Simulation summary

1. iridium oxide (IrO$_{2}$) (P4$_{2}$/mnm), migration of the H interstitial, highest saddle point along the three-dimensional migration path, H with 1 O in its first coordination shell: r2SCAN meta-GGA vibrational energy ħω of H in the fixed host (lower of two modes across the path) 184 meV, vibrational energy ħω of H in the fixed host (higher of two modes across the path) 317 meV
2. appearance of F⁺ from gaseous HfF$_{2}$(OH)$_{2}$ under electron impact (co-products: HfF(OH)$_{2}$ + 2 e⁻): r2SCAN-D4//ωB97X-D3(BJ) (remark: not checked against measurements) thermochemical threshold energy at 0 K 24.42 eV